Calculated properties

| Crystal | Case | Method | Remark | ΔBE(O 1s) relative to the O mean in the defect-free film [eV] |
|---|---|---|---|---|
| a-InGaZnO4 cooled at a rate of 270 × 10¹² K/s | O atom (neighbours Zn at 1.84 Å (which has 3 O), In at 2.09 Å (6 O), In at 2.11 Å (6 O); 3.0 Å from the defect) at an O vacancy (charge 0; the missing O was bonded to 1 In, 1 Ga and 2 Zn; nearest metals Ga at 1.7 Å, In at 1.8 Å, Zn at 2.5 Å, Zn at 2.6 Å and Ga at 3.4 Å) | LAK ΔSCF on r2SCAN geometries | not checked against measurements; a learned potential made the glass | -0.69 |